According to rev-vdW-DF2, Nb3Se2 (I4/mmm, No. 139) has an enthalpy of formation of -0.62 eV atom⁻¹.

At the DFT (PBEsol) level, BaGeN2 (Cmce, No. 64) shows a magnetic moment per atom of 0.00 μB/atom.

According to r2SCAN meta-GGA, the (010) surface of ZnBeGaPN4 (Pc) has an E_surf of 1.56 J m⁻².

According to r2SCAN meta-GGA, AgF6H4NZn2 (Pmn2_1, No. 31) has an enthalpy of formation of -1.68 eV atom⁻¹.

At the r2SCAN meta-GGA level, NdO4Ta (P2, No. 3) shows a mass density of 7.77 g/cc and a decomposition energy ΔE_d (compound minus competing phases) of 42 meV/atom.

According to r2SCAN meta-GGA, Hf2Zr2TiC3N2 (C2/m) has a mass density of 9.06 g/cc.

According to r2SCAN meta-GGA, TiGe2O6 (Pnnm) has a volume per atom of 9.7 Å³ per atom.

According to r2SCAN meta-GGA, Ba3GeO (01-15) (R-3, No. 148) has an E_surf of 0.24 J m⁻².

At the HSEsol level, KLaMgTeO6 (P21/m) shows a magnetic moment per atom of 0.00 μB/atom.

According to a learned potential (on structures that it relaxed and DFT didn't), Mg2ZnO3 (P-3m1) (ion: H, by: interstitial, directions: 1) has an E_m (H_i, lowest-barrier path, MLIP) of 0.67 eV.

According to r²SCAN+rVV10, AsO5Sb (P2_1/c, No. 14) has a vertical energy gap from the conduction band edge to the next band up of 2.10 eV, a minimum VB1–VB2 splitting over states near the VBM of 0.00 eV, a m_h* along the lightest direction of 4.76 m0, a hole effective mass in the heaviest direction of 19.97 m0, an energy separation between the VBM and the opposite-spin valence band edge of 0.00 eV and a splitting between the top two valence bands at the VBM of 0.08 eV.

At the r2SCAN meta-GGA level, BiO4V (P2_13, No. 198) shows a calculated band gap of 3.75 eV.